Calculated properties

Calculations on rhombohedral CdZrS₃ in R3̄c, rhombohedral with PBE yield a V/N of 22.7 A^3/atom.